{"compound": "Mg8S4Se3Te", "space_group": "P3m1", "method": "B3LYP", "calculated direct band gap [eV]": 2.667}
{"compound": "molybdenum(IV) sulfide", "system": "two-dimensional (2D) nanosheet", "method": "DFT-LDA", "ionization energy [eV]": 6.15}
{"compound": "w-boron nitride", "system": "uniaxial strain ∥ [0001]: +1%", "method": "PBE+D3(BJ)", "strain-induced change in total energy [meV atom⁻¹]": 1.769, "applied uniaxial stress (σ > 0 for tension) [GPa]": 10.07}
{"compound": "Nd₂Au₂GaBi", "space_group": "P6̄m2", "method": "PET-OMat-S (machine-learned potential)", "remark": "without LO-TO splitting", "highest-frequency Γ mode without LO–TO splitting [cm^-1]": 157}
{"compound": "CoAuAg₆In₄", "space_group": "Cm", "method": "DFT (PBEsol)", "mean distance between the cobalt site and the 12 closest atoms [Å]": 2.877}
{"compound": "ordered Ba₀.₅Sr₀.₅CoF₄", "space_group": "P2₁/m", "method": "DFT (r2SCAN)", "highest spin magnetic moment among all atomic sites [μB]": 2.740}
{"compound": "ordered Cd₀.₅Hg₀.₅S₀.₅Se₀.₅", "space_group": "P3m1", "method": "Stillinger-Weber (force field)", "average volume per atom [Å3/atom]": 26.4}
{"compound": "Cs₂HgS₂", "space_group": "Pbam", "method": "DFT (PBEsol)", "hole effective mass (harmonic mean over directions) [m0]": 2.917}
{"compound": "InS", "space_group": "Pnnm", "system": "+3.6% biaxial strain in the (100) plane", "method": "MACE-MPA-0 (machine-learned potential)", "remark": "doubtful: it relaxed to a cell whose proportions differ from the given one's by over 8%", "lowest Γ-point phonon frequency excluding acoustic modes (imaginary reported as negative) [cm^-1]": 45.40}
{"compound": "Y₃TlZnP₄", "space_group": "P4̄3m", "method": "DFT (r2SCAN)", "remark": "without LO-TO splitting", "highest-frequency Γ mode without LO–TO splitting [cm^-1]": 307}
{"compound": "KV3F10", "space_group": "P63mc", "method": "PBE+U", "enthalpy of formation [eV/atom]": -3.05}
{"compound": "In2GeHfO7", "space_group": "Cm", "method": "DFT (PBE)", "calculated E_gap [eV]": 2.60}
{"compound": "ordered Hf₀.₂₅Zr₀.₇₅Se₂", "space_group": "P4̄3m", "method": "DFT (PBEsol)", "electron effective mass [m0]": 0.21}
{"compound": "CoPdGe₂", "space_group": "P2₁", "method": "DFT (PBEsol)", "cell parameter a [Å]": 4.767, "cell parameter along the b axis [Å]": 4.744, "lattice constant c [Å]": 4.876, "theoretical density [g/cc]": 9.355, "avg. NN distance rNN [Å]": 2.396, "β angle of the conventional unit cell [degrees]": 90.31}
{"compound": "CdIn", "space_group": "Cmmm", "method": "DFT (PBE)", "average volume per atom [Å3/atom]": 25.4}
{"compound": "Ga₅InN₆", "space_group": "P3m1", "system": "under biaxial strain of +0.5% in the (0001) plane", "method": "PET-MAD-S 1.6 (machine-learned potential)", "average volume per atom [Å3/atom]": 12.1}